Calculated properties

Task: estimate the PET-OMat-S (machine-learned potential) result for Pt_Ir (next to 6 Gd and 3 In) in Gd-Ir-In compound GdIrIn (#157) (1/9 substitution).
Answer: energy of substitution -0.89 eV

Task: estimate the DFT-LDA result for a (110)-oriented slab of Mg-Nb-Co compound MgNbCo2 (around 11 angstroms thick, outermost magnesium swapped out for gallium) (remark: doubtful).
Answer: vacuum work function 4.63 eV